Calculated properties

monoclinic HfO2 (P2_1/c), defect pair of lithium at an interstitial site and indium replacing hafnium (Li(i)–In(Hf)), charge -1, spin 1/2, about C1 symmetry, nucleus: Hf with 7 O at 2.08 to 2.24 Å, 3.23 Å from the atom with the most spin / HSE06 (remark: hardly checked against measurements for such a metal; this charge is never the stable one; the orbital term is left out, and may be large; the isotropic part lacks core polarization) / principal ¹⁷⁷Hf hyperfine value (smallest in size): -8.43 MHz / principal ¹⁷⁷Hf hyperfine value (middle in size): -22.9 MHz / principal ¹⁷⁷Hf hyperfine value (largest in size): -25.5 MHz
wurtzite AlN, defect pair of silicon replacing aluminum and hafnium replacing aluminum (Si(Al)–Hf(Al)), charge -1, spin 1/2, about Cs symmetry, nucleus: Hf with 5 N at 2.00 to 2.93 Å and 1 Si at 2.58 Å, part of the defect and with the most spin / HSE06 (remark: hardly checked against measurements for such a metal; the orbital term is left out, and may be large; the isotropic part lacks core polarization) / principal ¹⁷⁷Hf hyperfine value (smallest in size): -3.84 MHz / principal ¹⁷⁷Hf hyperfine value (middle in size): -9.04 MHz / principal ¹⁷⁷Hf hyperfine value (largest in size): -32.5 MHz
hafnon (HfSiO4), defect pair of titanium replacing hafnium and silicon on the hafnium site (Ti(Hf)–Si(Hf)), charge +1, spin 1/2, about C1 symmetry, nucleus: Hf with 8 O at 2.07 to 2.48 Å, 2.16 Å from the atom with the most spin / HSE06 (remark: the isotropic part lacks core polarization) / principal ¹⁷⁷Hf hyperfine value (smallest in size): -15.1 MHz / principal ¹⁷⁷Hf hyperfine value (middle in size): -16.2 MHz / principal ¹⁷⁷Hf hyperfine value (largest in size): -17.4 MHz
alpha-quartz SiO2 (P3221), As on Si's site next to Hf on Si's site, charge 0, spin 1/2, about C1 symmetry, nucleus: Hf with 5 O at 1.91 to 2.84 Å, part of the defect, 3.24 Å from the atom with the most spin / HSE06 (remark: this charge is never the stable one; the isotropic part lacks core polarization) / principal ¹⁷⁷Hf hyperfine value (smallest in size): 0.73 MHz / principal ¹⁷⁷Hf hyperfine value (middle in size): 0.87 MHz / principal ¹⁷⁷Hf hyperfine value (largest in size): 1.40 MHz
ZrHfO4 (Pc), defect pair of nitrogen replacing oxygen and aluminum replacing hafnium (N(O)–Al(Hf)), polar orthorhombic phase, Hf and Zr in alternate (001) planes, charge +1, spin 1/2, on the O site with 2 Hf and 1 Zr at a mean 2.11 Å, about C1 symmetry, nucleus: Hf with 7 O at 2.08 to 2.29 Å, 3.13 Å from the atom with the most spin / HSE06 (remark: the isotropic part lacks core polarization) / principal ¹⁷⁷Hf hyperfine value (smallest in size): 21.8 MHz / principal ¹⁷⁷Hf hyperfine value (middle in size): 21.9 MHz / principal ¹⁷⁷Hf hyperfine value (largest in size): 28.3 MHz
alpha-quartz GeO2, hafnium replacing germanium (Hf(Ge)), charge +1, spin 1/2, about C1 symmetry, nucleus: Hf with 4 O at 1.90 to 2.11 Å, part of the defect, 2.11 Å from the atom with the most spin / HSE06 (remark: the isotropic part lacks core polarization) / principal ¹⁷⁷Hf hyperfine value (smallest in size): -26.9 MHz / principal ¹⁷⁷Hf hyperfine value (middle in size): -28.9 MHz / principal ¹⁷⁷Hf hyperfine value (largest in size): -31.4 MHz
β-Si3N4 (P6_3/m), defect pair of hafnium replacing silicon and hafnium replacing silicon (Hf(Si)–Hf(Si)), charge -1, spin 1/2, about C1 symmetry, nucleus: Hf with 5 N at 1.98 to 2.79 Å, part of the defect and with the most spin, mean of 2 alike / HSE06 (remark: hardly checked against measurements for such a metal; the orbital term is left out, and may be large; the isotropic part lacks core polarization) / principal ¹⁷⁷Hf hyperfine value (smallest in size): 16.2 MHz / principal ¹⁷⁷Hf hyperfine value (middle in size): 24.7 MHz / principal ¹⁷⁷Hf hyperfine value (largest in size): 69.4 MHz